DFT results

PdSeO<sub>4</sub> (palladium selenate) [C2/c, no. 15], applied [100]–[010] shear of +2.4% / GGA-PBE / harmonic mean of the directional hole effective masses: 3.518 mₑ / energy relative to the unstrained structure: 0.658 meV atom⁻¹ / stress in shear: 0.474 GPa
MoSTe, 2D sheet, uniaxial ε = -1% along the shortest lattice translation / r²SCAN / harmonic mean of the directional hole effective masses: 4.425 mₑ / energy relative to the unstrained structure: 1.129 meV atom⁻¹ / uniaxial stress as force per unit width (positive for tension): -1.108 N/m
Ge<sub>2</sub>S<sub>2</sub>Sb<sub>2</sub>Te<sub>3</sub> [Cm, no. 8] / LDA (remark: doubtful: the gap is so narrow that the bands may be inverted) / harmonic mean of the directional hole effective masses: 0.235 mₑ
cubic Ba<sub>2</sub>BiO<sub>6</sub>Ta / r²SCAN / harmonic mean of the directional hole effective masses: 0.359 mₑ
Mg2GeO2Se2 [Cm] / GGA-PBEsol / harmonic mean of the directional hole effective masses: 1.256 mₑ
Al<sub>2</sub>O<sub>6</sub>SrTi [P4/mmm, no. 123] / WC / harmonic mean of the directional hole effective masses: 0.629 mₑ
AlTaO<sub>4</sub> (aluminum tantalate) [P-4m2, no. 115] / LDA (VWN) (remark: doubtful) / harmonic mean of the directional hole effective masses: 1.020 mₑ
TaIrO4 [P21/c] / GGA-PBE (remark: doubtful: the gap is so narrow that the bands may be inverted) / harmonic mean of the directional hole effective masses: 0.941 mₑ